a free-standing (101) film of 6 cation layers cut from tetragonal (P42/nmc) HfO2, indexed on a 3.6 × 3.6 × 5.2 Å cell, bare, doped with 2 Al for Hf and 1 O vacancy per 45 Å² cell, dopants in the outermost cation layer / r2SCAN on r2SCAN+rVV10 geometries (remark: not checked against measurements; the doped film is only metastable) / Al incorporation energy with corundum as the source and monoclinic HfO<sub>2</sub> as the sink 0.410 eV per Al / change in E<sub>vac</sub>(dopant side) − E<sub>vac</sub>(far side) due to doping 0.14 eV
substrate-free ZrO<sub>2</sub> film 6 cation layers thick, cut parallel to the (-111) plane of the monoclinic P21/c crystal, adsorbate-free, 2 Al substituted for Zr and 1 O removed per 44 Å² cell, Al at surface cation sites / LDA on r2SCAN+rVV10 geometries (remark: not checked against measurements) / Al incorporation energy with corundum as the source and monoclinic ZrO<sub>2</sub> as the sink 0.989 eV per Al / change in E<sub>vac</sub>(dopant side) − E<sub>vac</sub>(far side) due to doping 0.09 eV